[PET-MAD-S 1.6 (machine-learned potential)] ordered AgCl₀.₅Br₀.₅ (Imma), +2.4% biaxial strain in the (001) plane: strain energy = 2.584 meV/atom, mean in-plane stress σ∥ (positive = tensile) = 0.822 GPa
[PBEsol] InGa₂As₃ (I4̄m2), +1.6% biaxial strain in the (001) plane: strain energy = 3.472 meV/atom, mean in-plane stress σ∥ (positive = tensile) = 1.432 GPa
[MACE-MPA-0 (machine-learned potential)] Cu₂SnS₃ (Cc), -1.6% uniaxial strain along [010]: strain energy = 1.052 meV/atom, uniaxial stress (tension positive) = -1.024 GPa
[EAM (force field)] Ag₃CuAl₈ (C222), -0.8% biaxial strain in the (001) plane: strain energy = 0.366 meV/atom, mean in-plane stress σ∥ (positive = tensile) = -0.398 GPa